Computed values

PET-OMat-S (machine-learned potential) run on Fe4CoIr7 (Cmmm) (remark: not the ground state) finished: incompressibility = 154 GPa
MACE-MPA-0 (machine-learned potential) run on Cu3Ag3O2 (P1) finished: incompressibility = 102 GPa
EAM (force field) run on Ta11W (Cmmm) finished: incompressibility = 201 GPa
PET-MAD-S 1.6 (machine-learned potential) run on Sr3Cu2Sn4 (C2/m) finished: incompressibility = 42 GPa
DFT-PBEsol run on Hf2ZnC (Cmcm) finished: incompressibility = 148 GPa
DFT-PBEsol run on Ba3Pd4Zn4 (I-43m) finished: incompressibility = 67 GPa
PET-OMAD-S (machine-learned potential) run on Sc2Ti2SiGe (Imma) finished: incompressibility = 93 GPa
DFT-PBEsol run on NbRhCuIn (F-43m) finished: incompressibility = 186 GPa
SevenNet-0 (machine-learned potential) run on Hf2VN2 (C2/m) finished: incompressibility = 193 GPa
DFT-PBEsol run on PtPd3P (C2/m) finished: incompressibility = 207 GPa
PET-OMAD-S (machine-learned potential) run on YZn2Ga2 (I4/mmm) finished: incompressibility = 79 GPa
PET-OMAD-S (machine-learned potential) run on CuZrP2 (P4/nmm) finished: incompressibility = 133 GPa
MACE-MPA-0 (machine-learned potential) run on VIn3Ga (R-3m) finished: incompressibility = 59 GPa
EAM (force field) run on Au3Ag2 (I4/mmm) finished: incompressibility = 139 GPa
DFT-PBEsol run on KNa2P (Fm-3m) finished: incompressibility = 25 GPa
SevenNet-l3i5 (machine-learned potential) run on Hf2VN3 (P-3m1) finished: incompressibility = 231 GPa